{"formula": "Nd-doped anatase TiO2 with 2 Nd substituting for Ti and 1 oxygen vacancy per 8 formula units", "case": "lowest-energy configuration found, zero stress, space group P1, axes of the ideal anatase cell with a ≤ b", "xc": "r²SCAN+rVV10", "remark": "not checked against measurements; the anatase cell is probably only metastable; the anatase cell is partly reconstructed", "unit-cell dimension a [Å]": 3.717, "unit-cell dimension b [Å]": 3.945, "lattice parameter c [Å]": 10.781, "V/Z [Å3]": 38.89, "maximum absolute deviation of the lattice angles α, β, γ from 90° [deg]": 9.1}